First-principles data

compound, symmetry, system, method, remark, result
Hf2As3S, P4mm, -, WC, -, DOS within ~0.2 eV of E_F 0.191 states/eV per atom
Rb2PdTeSe, Imm2, -, DFT-LDA, -, cell volume per atom 30 Å³ per atom
GeSi2, Imma, uniaxially strained by +1% along [010], HSE, -, calculated band gap 1.0 eV
Y2S3, C2/c, -, GGA-PBEsol, -, lowest zone-center optical phonon frequency (negative if imaginary) 98.24 cm-1; isotropic average of the lattice thermal conductivity tensor at room temperature 4.294 W/m·K; mean κ_lat of the monoisotopic crystal at room temperature 4.306 W/m·K
lead molybdenum fluoride PbMoF6, R-3, -, GGA-PBEsol, -, elastic stiffness c13 5.40 GPa; elastic stiffness c33 19.58 GPa; elastic stiffness c44 12.03 GPa; largest local spin magnetic moment μ_spin 1.233 Bohr magnetons; ν (Hill average) 0.023; longitudinal wave speed c_L in a polycrystal 1.714 km/s
Ti-Ta compound Ti5Ta, P-62m, -, r2SCAN+rVV10, -, cell volume per atom 17 Å³ per atom
Ga5P3Sb2, R3m, +2% biaxial strain in the (11-20) plane, r²SCAN, -, cell volume per atom 24 Å³ per atom
In2S2BrI, Pmm2, -, MVS, doubtful, electron effective mass m* 0.51 m_0
AlZr6Sn, P-6m2, on the lattice of MgZr6Sn, HSE, -, DOS within ~0.2 eV of E_F 0.456 states/eV per atom
Ag2AuAsSe4, I-4, -, GGA-PBEsol, without LO-TO splitting, highest phonon wavenumber at q = 0 (without LO–TO splitting) 227 cm-1
rock-salt strontia, -, -1.6% biaxial strain parallel to (001), rigid-ion Morse (force field), -, "strain energy 5.574 meV per atom; average in-plane normal stress (+ tensile, − compressive) -3.433 GPa"
Heusler HfPd2Sn, -, -, GGA-PBEsol, -, cell volume per atom 17 Å³ per atom